Computed values

* elementary step CH₃C(O)₂CHC(CH₃)O* + * → CH₃C(O)₂CHC(CH₂)O* + H* on Ru(10-15): RPBE//rev-vdW-DF2 forward activation barrier from the adsorbed reactant 0.40 eV
* the reaction RhCl(CO)2* → RhCl(CO)* + CO* on Rh(111) precovered with 11.9 H per nm², 1.01 nm² cell: r2SCAN+rVV10//rev-vdW-DF2 (remark: the same calculation in rev-vdW-DF2 missed its lab check on clean surfaces' barriers; the slab's lower magnetic state isn't used) forward activation barrier from the adsorbed reactant 0.14 eV, transition-state energy referenced to the vapour-phase reactant -3.05 eV, coverage-induced shift of the transition-state energy from its clean-surface value, both relative to the gas phase 0.78 eV
* CO₂* dissociation to CO* + O* on O/Mo(110) with an initial coverage of 10.7 O atoms/nm², simulation cell of 1.12 nm² in the surface plane: optB88-vdW//rev-vdW-DF2 (remark: the same calculation in rev-vdW-DF2 missed its lab check on clean surfaces' barriers; the layer has a lower arrangement that the search missed) forward activation barrier from the adsorbed reactant 0.13 eV, activation barrier for the back reaction starting from separately adsorbed products 2.02 eV, coverage-induced shift of the transition-state energy from its clean-surface value, both relative to the gas phase 1.11 eV